First-principles data

When Ba2RuNbO6 (space group P4/mmm) (biaxial ε∥ = +3%, (110) plane) is calculated with LDA, the computed band gap is 0.0 eV.
When W4S7Se (space group P3m1) (+0.8% [1-100] uniaxial strain) is calculated with PBE+D3(BJ), the computed minimum direct band gap is 1.331 eV.
When W3MoO12 (space group Cm) (at 5 GPa) is calculated with HSE06@PBE, the computed minimum direct band gap is 2.750 eV.
We ran r2SCAN+D3(BJ) on Sn2S2SeTe (space group P3m1) (-1.5% [0001] uniaxial strain) and found that its near-Fermi-level density of states (DOS, window half-width ≈ 0.4 eV) is 0.216 states/eV per atom.
We ran PBE on Ti4CrC5 (space group R-3m) (biaxial ε∥ = -1.5%, (0001) plane) and found that its computed band gap is 0.0 eV.
When Ge3Si (space group P-6m2) is calculated with GFN1-xTB (tight binding), the volume is 24 Å^3/atom.
We ran r2SCAN+D3(BJ) on GeS2 (space group Ibam) (-2.4% biaxial strain in the (001) plane) and found that its computed minimum direct band gap is 2.290 eV.
We ran PBEsol on Sr2RuSnO6 (space group I4/m) and found that its near-Fermi-level density of states (DOS, window half-width ≈ 0.4 eV) is 0.358 states/eV per atom, its spin polarisation near the Fermi level is -82.91 % and its largest local magnetic moment (spin contribution) is 1.055 μ_B.